Simulation summary

Substitutional Pb on the In site in cubic ordered In0.25Al0.75P in P-43m, no. 215 (ordered structure, atoms exchanged with the bulk elements) was studied in HSE06 (remark: a lower state may be missing; not checked against measurements), where its ΔHf (EF = E_VBM + Eg/2) equals 1.44 eV, its preferred defect charge q with the electron chemical potential at mid-gap equals 1 e, its energy of formation for net charge +1 with the electron chemical potential at the VBM equals 0.24 eV, its energy of formation for net charge 0 with the electron chemical potential at the VBM equals 2.05 eV and its energy of formation for net charge -1 with the electron chemical potential at the VBM equals 4.27 eV.